{"compound": "PtAuIn", "space_group": "Pmc21", "method": "r²SCAN", "interband ε_2 at 0.5 eV": 46, "interband ε_2 at 0.75 eV": 15, "interband ε_2 at 1 eV": 6.5, "interband ε_2 at 1.25 eV": 5.5, "interband ε_2 at 1.5 eV": 8.1, "interband ε_2 at 2 eV": 11}
{"compound": "Bi2PbRb2", "space_group": "C2/m", "method": "r2SCAN+rVV10", "mean atomic volume [A^3/atom]": 40}
{"compound": "Ni2TaSe6", "space_group": "C2/m", "method": "r2SCAN+rVV10", "μ_0M_s [T]": 0.057, "spin polarization P at the Fermi energy [%]": 64}
{"compound": "RhV2Ge", "space_group": "P2_1/m", "method": "r²SCAN", "electric field gradient V_zz at Rh [×10²¹ V/m²]": -5.59, "asymmetry parameter η of the Rh EFG tensor": 0.32, "electric field gradient V_zz at Ge [×10²¹ V/m²]": 2.66, "asymmetry parameter η of the Ge EFG tensor": 0.14, "modulus of the germanium nuclear quadrupole coupling e²Qq/h [MHz]": 12.6, "position of the highest-frequency peak in the germanium NQR spectrum [MHz]": 2.09}
{"compound": "SrAg2Zn10", "space_group": "Fmmm", "method": "r²SCAN", "width of the hyperbolic region [eV]": 0.00, "mean ε2 over 800–2500 nm (interband only, no Drude term)": 54}
{"compound": "AlGaMgTe3Se", "space_group": "P1", "method": "r2SCAN+rVV10", "n(Ga 4s) per atom summed over filled states": 1.1, "band center ε_4s − E_VBM of occupied Ga states [eV]": -6.72, "n(Ga 4p) per atom summed over filled states": 1.9, "n(Al 3p) per atom summed over filled states": 1.8, "n(Te 5s) per atom summed over filled states": 1.7, "band center ε_5s − E_VBM of occupied Te states [eV]": -10.50}
{"compound": "K2CuCl2F2", "space_group": "Cmce", "method": "HSE", "largest sphere-integrated Cu moment magnitude [μB]": 0.75}
{"compound": "CaH4I2O10·4H2O", "space_group": "C2/c", "method": "r2SCAN+rVV10", "effective mass m_n* for electrons 17° away from the a axis [m_e]": 0.78, "effective mass of electrons at an angle of 17° to the normal of the ab plane [m_e]": 0.94, "electron effective mass along b [m_e]": 1.0}
{"compound": "Ni3Li2O6", "space_group": "P-1", "method": "r2SCAN+U", "average electron effective mass [m_e]": 1.50}
{"compound": "ZnRbCsBr4", "space_group": "P2_1/m", "method": "r2SCAN+rVV10", "average electron effective mass [m_e]": 0.39}
{"compound": "CuSc2Se", "space_group": "Cmcm", "method": "r²SCAN", "interband ε_2 at 0.5 eV": 65, "interband ε_2 at 0.75 eV": 34, "interband ε_2 at 1 eV": 27, "interband ε_2 at 1.25 eV": 20, "interband ε_2 at 1.5 eV": 12, "interband ε_2 at 2 eV": 7.3}
{"compound": "MnTa2B2", "space_group": "Immm", "method": "r²SCAN", "shortest B–B distance [Å]": 1.85, "minimum Mn–B interatomic distance [Å]": 2.19, "minimum Ta–B interatomic distance [Å]": 2.41}
{"compound": "Ta2SrO6", "space_group": "C2/m", "method": "GW (G₀W₀@r2SCAN)", "calculated energy gap [eV]": 6.7, "observed": "Ta2SrO6 (phase not stated): band gap 4.4 eV (powder)"}
{"compound": "Y6PTe5", "space_group": "C2/m", "method": "r2SCAN+rVV10", "R at λ = 450 nm [%]": 19, "R at λ = 550 nm [%]": 19, "R at λ = 633 nm [%]": 29, "R at λ = 650 nm [%]": 32}
{"compound": "Al5Fe3", "space_group": "P4/mmm", "method": "r²SCAN", "ΔH_f [eV atom⁻¹]": -0.2}
{"compound": "NpPb2NaO6", "space_group": "P2_1/c", "method": "r2SCAN shifted to the HSE06 gap", "index of refraction at 589 nm almost perpendicular to the ab-plane": 2.31, "refractive index along the b axis at 589 nm": 2.35, "real part of the refractive index at 589 nm with the electric field 7° off the a axis": 2.46}